First-principles data

WCr3N4 [P-6m2, No. 187], (11-20) biaxial strain, ε = -2.4% | GGA-PBE (remark: doubtful) | cell parameter a 2.733 Å | c lattice constant 10.30 Å | theoretical density 9.676 g/cm^3 | mean distance to the closest neighbouring atom 2.021 Å | smallest first-neighbour distance of tungsten 2.087 Å | maximum first-shell W–neighbour separation r_max 2.110 Å
Hf2Si2PI [P4mm, No. 99] | r²SCAN | average volume per atom 20.1 A^3/atom
FeNiB2 [Amm2, No. 38], applied [001]–[010] shear of +2.25% | WC | density of states within about 0.2 eV of the Fermi energy 0.448 states/eV per atom | mean carrier speed at the Fermi energy 3.052 10⁵ m/s | degree of spin polarisation around EF 6.58 % | maximum site-projected spin moment 0.945 μB
Ga4AlP3As2 [Cm, No. 8] | GFN1-xTB (tight binding) (remark: without LO-TO splitting) | highest-frequency Γ mode without LO–TO splitting 384 1/cm
wurtzite zinc oxide | GW (G0W0@LDA) | theoretical smallest direct gap 2.197 eV [measured: band gap 3.2 eV (300 K)]
Rb4TiPtH12 [P-3m1] | PET-MAD-S 1.6+D3(BJ) (machine-learned potential) | C44 14.68 GPa | Poisson's ratio (Voigt–Reuss–Hill average) 0.178 | polycrystalline longitudinal sound velocity 3.207 km/s | polycrystalline shear wave velocity 2.007 km/s | Debye temperature derived from elastic moduli 265.4 K
B2Al2P3As [Amm2, No. 38] | PET-OMAD-S+D3(BJ) (machine-learned potential) | average volume per atom 15.8 A^3/atom
Mg6ZnS7 [R-3m], -0.75% uniaxial strain along [0001] | GGA-PBE | theoretical band gap 1.88 eV